Simulation summary

Formula & System & Method & Remark & Mean out-of-plane polar cation-anion offset in the bulk [Å] \\
\hline
zero-bias junction of FE Hf₀.₅Zr₀.₅O₂(001) (Pca2_1) with Ti-terminated TiN(111) on both sides & 8 cation planes thick, ordered alloy, rock-salt TiN strained to fit the film, single domain, polarization counted from cubic fluorite, with Si in place of all the outermost cations at its top interface, polarized away from the top interface & r²SCAN+rVV10 & not checked against measurements; the film became distorted at an interface & 0.29 \\